Simulation summary

[DFT-PBEsol] CoIr2Nb in Amm2, orthorhombic: bulk modulus K = 315 GPa
[DD-PBE0] BrCN in P4/nmm, tetragonal: theoretical E_gap = 8.74 eV
[r2SCAN+rVV10] Ti5CuNi2 in P42/mmc: mean atomic volume = 14.1 A^3/atom
[hybrid DFT (HSE06)] IrNbSi in F-43m, cubic, lattice parameters set to NbIrGe values: bulk modulus K = 195 GPa